monoclinic Ta$_{2}$MoReS$_{4}$Te$_{4}$ (Pm)
functional: PBE+D3(BJ)
mean Mo–neighbor distance (2 nearest neighbors): 2.422 Å
mean Ta–neighbor distance (2 nearest neighbors): 2.440 Å

tetragonal IrPdGe (P4/nmm)
functional: DFT (PBE)
lattice parameter a: 3.896 Å
c-axis length: 6.334 Å
ρ: 12.82 g/cm³
mean nearest-neighbour distance: 2.443 Å
shortest interatomic distance: 2.416 Å